Calculated properties

According to Boltzmann equation in r2SCAN+rVV10, with Zn's mass set to 112.4, InZnPS (R3m, no. 160) (temperature: 300, grain: 20, mass of: Zn, mass: 112.4) has an average lattice thermal conductivity at 300 K for a grain size of 20 nm (BTE, r2SCAN, atomic mass of one element modified) of 2.66 W/m-K.
At the Boltzmann equation in r2SCAN, with Zn's mass set to 28 level, Zn₂SiS₂ (Imm2, no. 44) (temperature: 300, grain: 20, mass of: Zn, mass: 28.0) shows an average lattice thermal conductivity at 300 K for a grain size of 20 nm (BTE, r2SCAN, atomic mass of one element modified) of 4.30 W/m-K.
According to Boltzmann equation in r2SCAN, with Mg's mass set to 65.4, Be₂MgS₃ (I4̄m2, no. 119) (temperature: 300, grain: 20, mass of: Mg, mass: 65.4) has an average lattice thermal conductivity at 300 K for a grain size of 20 nm (BTE, r2SCAN, atomic mass of one element modified) of 6.26 W/m-K.
According to Boltzmann equation in r2SCAN, with Te's mass set to 72.6, beta-tellurium(VI) oxide (temperature: 300, grain: 20, mass of: Te, mass: 72.6) has an average lattice thermal conductivity at 300 K for a grain size of 20 nm (BTE, r2SCAN, atomic mass of one element modified) of 13.17 W/m-K.
According to Boltzmann equation in r2SCAN, with Ge's mass set to 118.7, zinc germanium dinitride (ZnGeN₂) (Pmc2₁, no. 26) (temperature: 300, grain: 20, mass of: Ge, mass: 118.7) has an average lattice thermal conductivity at 300 K for a grain size of 20 nm (BTE, r2SCAN, atomic mass of one element modified) of 10.72 W/m-K.
According to Boltzmann equation in r2SCAN, with Ga's mass set to 27, YGaB₂O₆ (R3̄, no. 148) (temperature: 300, grain: 20, mass of: Ga, mass: 27.0) has an average lattice thermal conductivity at 300 K for a grain size of 20 nm (BTE, r2SCAN, atomic mass of one element modified) of 4.40 W/m-K.